HSE run on an O vacancy near the interface of Hf0.5Zr0.5O2/SiO2 on Si(001), 3.6 Å into the amorphous Hf0.5Zr0.5O2 from interface 2, the first interface of SiO2 with Hf0.5Zr0.5O2, at a site bonded to 1 Hf + 3 Zr (remark: one site in one model; a metastable level; a nearby site is lower; a lower state of another sort isn't counted; this method missed its lab check; includes rebonding) finished: vertical CTL (+1 → 0) referenced to the Si VBM = 1.52 eV, lattice relaxation energy following the vertical +1 → 0 transition = 0.84 eV, mass-weighted displacement ΔQ between charge states +1 and 0 = 6.0 amu^½ Å
HSE run on interstitial H near the interfaces of the ZrO₂/SiO₂/Si(001) structure, 1.3 Å into the amorphous SiO2 from interface 1, the upper (001) face of Si against SiO2, bonded to 1 O at charge +1, bonded to 1 Si at charge -1 (remark: one site in one model; its rebonding leaves an atom further out short of a bond; this method missed its lab check; includes rebonding) finished: vertical CTL (0 → +1) referenced to the Si VBM = 0.20 eV, lattice relaxation energy following the vertical 0 → +1 transition = 0.32 eV, mass-weighted displacement ΔQ between charge states +1 and 0 = 6.9 amu^½ Å